Computed values

formula  space group  system  functional  result
As2Na2Th  P-3m1, trigonal  neutral sodium monovacancy (V_Na), simulation box of 45 atoms  r²SCAN  average nearest-neighbor outward relaxation at the defect site -0.084 Å; maximum host-atom displacement Δr_max 0.302 Å
MgHg5SeTe5  Cm  -  r²SCAN  ΔHf -0.35 eV/atom